Computed values

[HSE06-D3(BJ)//r2SCAN+rVV10] Si(111) surface with each topmost Si atom bonded to one H atom, etch step (*Si)SiHCl2 + H2O(g) → *SiH + SiHCl2(OH)(g) (H2O breaking the last Si-Si back bond), simulation box with 1.15 nm² in-plane area (remark: its k-points omit Γ, so the gap may be too wide): lowest unoccupied energy level of the slab relative to vacuum after the reaction step and removal of any gaseous product = -3.42 eV